Calculated properties

| Compound | Symmetry | System | Theory | Remark | Surface energy γ [J m⁻²] |
|---|---|---|---|---|---|
| LiBeAs(100) surface | P4/nmm | 3.7 Å thick film | DFT-PBEsol | - | 0.66 |
| CdZnO2(100) surface | Pmn21 | 6.8 Å thick film | PBEsol+D3(BJ) | - | 1.39 |
| NaBiO2(001) surface | P21/m | 12.9 Å thick film | SevenNet-0 (machine-learned potential) | doubtful: the cells may differ in a second way, such as a distortion that only some of them made, so their differences needn't come from the stated change | -0.46 |
| SnCSi6(11-20) surface | R3m | 3.8 Å thick film | DFT-PBE | - | 0.78 |
| TaVO5(010) surface | P21/m | 3.7 Å thick film | DFT-PBEsol | - | 0.52 |
| AlBNAs(010) surface | Cm | 6.6 Å thick film | DFT-PBEsol | - | 1.00 |
| PdNiGe2(100) surface | Pmn21 | 5.3 Å thick film | DFT-PBEsol | doubtful: it includes the strain energy of another functional's geometry | 1.35 |
| WN (tungsten mononitride) | P63mc | (11-20) face, 8.7 Å thick film | DFT-PBE | doubtful: it includes the strain energy of another functional's geometry | 1.35 |
| TaSiC2 | P63mc | (11-20) surface, 8.0 Å film | DFT-PBEsol | - | 2.06 |
| orthorhombic palladium monosilicide(010) surface | - | 6.9 Å thick film | PET-OMAD-S (machine-learned potential) | - | 1.52 |
| RuNiGe2(100) surface | P21 | 4.8 Å thick film | DFT-r2SCAN | doubtful: it includes the strain energy of another functional's geometry | 1.47 |
| SrTaNO2 | Pmc21 | (010) surface, 5.7 Å film | DFT-PBE | doubtful: it includes the strain energy of another functional's geometry | 1.25 |
| PdAuSn8(100) surface | C222 | 13.2 Å thick film | DFT-r2SCAN | - | 0.61 |
| LiAg2(001) surface | P2/m | 20.2 Å thick film | PET-OMat-S (machine-learned potential) | - | 0.71 |
| rock-salt yttrium monoselenide(001) surface | Fm-3m | 8.5 Å thick film | PET-OMAD-S (machine-learned potential) | - | 0.49 |
| LaAu(010) surface | Cmcm | 5.7 Å thick film | DFT-PBEsol | - | 0.79 |